crystal; case; functional; remark; result
amorphous oxide of In and Ga in the atomic ratio 1:1; "In atom (bonded to 5 O; 3.31 Å from the defect) at an O vacancy with one H 3.7 Å away (charge -1; as H on metal; the missing O was bonded to 1 In and 2 Ga; the metals nearest to the vacant site are In at 1.5 Å, In at 2.0 Å, In at 2.4 Å, In at 3.3 Å and Ga at 3.3 Å)"; HSE06 on r2SCAN geometries; "such values missed their lab check, which had only other elements; a learned potential made the glass; it may ionize in a larger cell; metals trap two of the electrons, and in HSE06 such forms are almost never as stable as charge +1; the sign means little, as η is near 1"; ¹¹⁵In NQCC (C_Q) 97 MHz
a-In–Ga–Zn–O with cation ratio In:Ga:Zn = 3:2:1; "In atom (bonded to 6 O; 3.54 Å from the defect) at interstitial H (charge -1; as a hydroxyl; nearest metals Ga at 2.3 Å, Ga at 2.5 Å, In at 2.6 Å, In at 3.1 Å and In at 3.2 Å)"; HSE06 on r2SCAN geometries; "such values missed their lab check, which had only other elements; a learned potential made the glass; metals trap two of the electrons, and in HSE06 such forms are almost never as stable as charge +1; includes a lasting rearrangement of the glass"; ¹¹⁵In NQCC (C_Q) -203 MHz
amorphous oxide of In and Ga in the atomic ratio 2:1; In atom (bonded to 6 O at 2.02 to 2.27 Å), pristine, quenched model 6; r2SCAN with semicore states; "such values missed their lab check, which had only other elements; a learned potential made the glass"; ¹¹⁵In NQCC (C_Q) -219 MHz
amorphous oxide of In and Ga in the atomic ratio 3:1; "In atom (bonded to 6 O; to 7 O without the defect; 3.25 Å from the defect) at an O vacancy with one H 3.7 Å away (charge -1; as H on metal; the missing O was bonded to 2 In and 1 Ga; the metals nearest to the vacant site are In at 2.0 Å, In at 2.0 Å, In at 3.4 Å, In at 3.4 Å and In at 3.5 Å)"; r²SCAN; "such values missed their lab check, which had only other elements; a learned potential made the glass; metals trap two of the electrons, and in HSE06 such forms are almost never as stable as charge +1"; "¹¹⁵In NQCC (C_Q) 158 MHz; η (EFG) 0.54"
amorphous In-Ga-Zn oxide (In:Ga:Zn = 10:1:1); In atom (bonded to 6 O at 2.07 to 2.46 Å) (the higher in coupling of 2 such), defect-free, quenched sample 7; r2SCAN with semicore states; "such values missed their lab check, which had only other elements; a learned potential made the glass"; ¹¹⁵In NQCC (C_Q) -287 MHz
amorphous oxide of In and Zn in the atomic ratio 5:1; "In atom (bonded to 4 O; 3.47 Å from the defect) at an O vacancy holding two H (charge 0; as two H on metals; the missing O was bonded to 3 In; nearest metals In at 1.8 Å, In at 2.2 Å, In at 2.3 Å, In at 3.1 Å and In at 3.3 Å)"; LAK on r2SCAN geometries; "such values missed their lab check, which had only other elements; a learned potential made the glass; includes a lasting rearrangement of the glass"; ¹¹⁵In NQCC (C_Q) -251 MHz
amorphous oxide of In and Ga in the atomic ratio 1:2; "In atom (bonded to 6 O; 2.46 Å from the defect) (the higher in coupling of 2 such) at interstitial H (charge +1; as a hydroxyl; nearest metals In at 2.5 Å, In at 2.5 Å, In at 2.7 Å, Ga at 2.7 Å and Ga at 2.7 Å)"; HSE06 on r2SCAN geometries; "such values missed their lab check, which had only other elements; a learned potential made the glass"; ¹¹⁵In NQCC (C_Q) -95 MHz
a-In–Ga–Zn–O with cation ratio In:Ga:Zn = 2:3:1; "In atom (bonded to 6 O; 3.77 Å from the defect) at interstitial H (charge +1; as a hydroxyl; nearest metals Ga at 2.4 Å, Ga at 2.7 Å, Ga at 2.7 Å, Ga at 3.4 Å and In at 3.5 Å)"; r²SCAN; "such values missed their lab check, which had only other elements; a learned potential made the glass"; "¹¹⁵In NQCC (C_Q) -301 MHz; η (EFG) 0.45"
a-In–Ga–Zn–O with cation ratio In:Ga:Zn = 2:1:3; In atom (bonded to 5 O at 2.04 to 2.30 Å), pristine, quenched model 7; r2SCAN with semicore states; "such values missed their lab check, which had only other elements; a learned potential made the glass"; ¹¹⁵In NQCC (C_Q) 431 MHz
amorphous oxide of In and Zn in the atomic ratio 2:1; "In atom (bonded to 5 O; to 6 O without the defect; 3.85 Å from the defect) at an O vacancy (charge +2; the missing O was bonded to 2 In and 1 Zn; nearest metals In at 2.4 Å, Zn at 2.6 Å, In at 2.8 Å, In at 3.0 Å and In at 3.1 Å)"; HSE06 on r2SCAN geometries; "such values missed their lab check, which had only other elements; a learned potential made the glass"; ¹¹⁵In NQCC (C_Q) -242 MHz
amorphous In-Ga-Zn oxide (In:Ga:Zn = 4:1:1); In atom (bonded to 6 O at 2.08 to 2.45 Å), defect-free, quenched sample 7; LAK on r2SCAN geometries; "such values missed their lab check, which had only other elements; a learned potential made the glass"; ¹¹⁵In NQCC (C_Q) -212 MHz
In2O3 (amorphous); In atom (bonded to 6 O at 2.05 to 2.38 Å), pristine, quenched model 6; LAK on r2SCAN geometries; "such values missed their lab check, which had only other elements; a learned potential made the glass"; ¹¹⁵In NQCC (C_Q) -250 MHz
a-In–Ga–Zn–O with cation ratio In:Ga:Zn = 3:1:1; "In atom (bonded to 5 O; to 6 O without the defect; 2.41 Å from the defect) at an O vacancy holding one H (charge +1; as H on metal; the missing O was bonded to 3 In and 1 Zn; nearest metals In at 2.1 Å, In at 2.2 Å, Zn at 2.2 Å, In at 2.4 Å and Ga at 2.9 Å)"; HSE06 on r2SCAN geometries; "such values missed their lab check, which had only other elements; a learned potential made the glass"; ¹¹⁵In NQCC (C_Q) -236 MHz
amorphous In-Ga-Zn oxide (In:Ga:Zn = 1:1:2); "In atom (bonded to 5 O; 3.59 Å from the defect) at an O vacancy (charge +2; the missing O was bonded to 1 In and 2 Ga; nearest metals Ga at 1.8 Å, In at 2.4 Å, Ga at 2.7 Å, Ga at 3.2 Å and In at 3.6 Å)"; LAK on r2SCAN geometries; "such values missed their lab check, which had only other elements; a learned potential made the glass"; ¹¹⁵In NQCC (C_Q) 155 MHz
a-In–Ga–Zn–O with cation ratio In:Ga:Zn = 2:1:2; "In atom (bonded to 7 O; 3.79 Å from the defect) at an O vacancy holding one H (charge +1; as H on metal; the missing O was bonded to 1 Ga and 3 Zn; nearest metals Zn at 2.0 Å, Zn at 2.2 Å, Ga at 2.3 Å, Zn at 2.7 Å and Zn at 3.3 Å)"; LAK on r2SCAN geometries; "such values missed their lab check, which had only other elements; a learned potential made the glass"; ¹¹⁵In NQCC (C_Q) -85 MHz
amorphous oxide of In and Zn in the atomic ratio 1:2; "In atom (neighbours O at 2.08, 2.14, 2.15 and 2.18 Å; H at 1.87 Å; nearest metal In at 3.10 Å; 1.87 Å from the defect) at an O vacancy holding two H (charge 0; as two H on metals; the missing O was bonded to 2 In and 2 Zn; nearest metals In at 2.1 Å, Zn at 2.2 Å, Zn at 2.4 Å, In at 2.8 Å and Zn at 3.0 Å)"; r²SCAN; "such values missed their lab check, which had only other elements; a learned potential made the glass; includes a lasting rearrangement of the glass"; "¹¹⁵In NQCC (C_Q) 262 MHz; η (EFG) 0.21"
amorphous In-Zn oxide (In:Zn = 1:1); "In atom (bonded to 5 O and 1 H; to 6 O without the defect; 1.97 Å from the defect) at an O vacancy holding one H (charge +1; as H on metal; the missing O was bonded to 3 In and 1 Zn; nearest metals Zn at 1.8 Å, In at 2.2 Å, In at 2.3 Å, In at 2.8 Å and In at 2.9 Å)"; r²SCAN; "such values missed their lab check, which had only other elements; a learned potential made the glass"; "¹¹⁵In NQCC (C_Q) 253 MHz; η (EFG) 0.27"
a-In–Ga–Zn–O with cation ratio In:Ga:Zn = 1:3:6; "In atom (bonded to 4 O; 3.02 Å from the defect) at an O vacancy holding two H (charge +2; as one H on metal and a hydroxyl; the missing O was bonded to 4 Zn; nearest metals Zn at 1.8 Å, Zn at 2.1 Å, Zn at 2.7 Å, Zn at 2.9 Å and Ga at 3.5 Å)"; r²SCAN; "such values missed their lab check, which had only other elements; a learned potential made the glass; the sign means little, as η is near 1"; "¹¹⁵In NQCC (C_Q) -303 MHz; η (EFG) 0.93"
a-In–Ga–Zn–O with cation ratio In:Ga:Zn = 5:1:6; "In atom (bonded to 5 O; 3.44 Å from the defect) at an O vacancy holding two H (charge +2; as one H on metal and a hydroxyl; the missing O was bonded to 4 Zn; nearest metals Zn at 1.9 Å, Zn at 1.9 Å, Zn at 2.0 Å, Zn at 2.0 Å and Ga at 3.6 Å)"; r²SCAN; "such values missed their lab check, which had only other elements; a learned potential made the glass; the sign means little, as η is near 1"; "¹¹⁵In NQCC (C_Q) -132 MHz; η (EFG) 1"
a-In–Ga–Zn–O with cation ratio In:Ga:Zn = 5:1:3; "In atom (bonded to 6 O; 3.44 Å from the defect) at an O vacancy holding one H (charge -1; as H on metal; the missing O was bonded to 3 In and 1 Zn; nearest metals In at 1.6 Å, In at 2.0 Å, Zn at 2.1 Å, In at 2.7 Å and In at 3.4 Å)"; HSE06 on r2SCAN geometries; "such values missed their lab check, which had only other elements; a learned potential made the glass; it may ionize in a larger cell; metals trap two of the electrons, and in HSE06 such forms are almost never as stable as charge +1"; ¹¹⁵In NQCC (C_Q) -202 MHz
InGaZnO4 (amorphous, quench rate = 3 K/ps); In atom (bonded to 5 O at 2.09 to 2.21 Å), pristine, quenched model 6; r2SCAN with semicore states; "such values missed their lab check, which had only other elements; a learned potential made the glass"; ¹¹⁵In NQCC (C_Q) -276 MHz
amorphous oxide of In and Zn in the atomic ratio 1:5; "In atom (with a share of the trapped electrons; neighbours O at 2.13, 2.14 and 2.15 Å; nearest metal Zn at 2.50 Å; 3.14 Å from the defect) at interstitial H (charge -1; as a hydroxyl; nearest metals Zn at 2.5 Å, Zn at 2.6 Å, Zn at 2.6 Å, Zn at 2.7 Å and In at 2.7 Å)"; LAK on r2SCAN geometries; "such values missed their lab check, which had only other elements; a learned potential made the glass; it may ionize in a larger cell; metals trap two of the electrons, and in HSE06 such forms are almost never as stable as charge +1; includes a lasting rearrangement of the glass"; "¹¹⁵In NQCC (C_Q) 342 MHz; η (EFG) 0.64"
a-In–Ga–Zn–O with cation ratio In:Ga:Zn = 3:1:2; "In atom (bonded to 6 O; 3.87 Å from the defect) at an O vacancy holding one H (charge -1; as H on metal; the missing O was bonded to 1 In and 2 Zn; nearest metals Zn at 1.8 Å, In at 1.9 Å, Zn at 1.9 Å, In at 3.1 Å and Ga at 3.5 Å)"; r²SCAN; "such values missed their lab check, which had only other elements; a learned potential made the glass; it may ionize in a larger cell; metals trap two of the electrons, and in HSE06 such forms are almost never as stable as charge +1"; "¹¹⁵In NQCC (C_Q) -109 MHz; η (EFG) 0.80"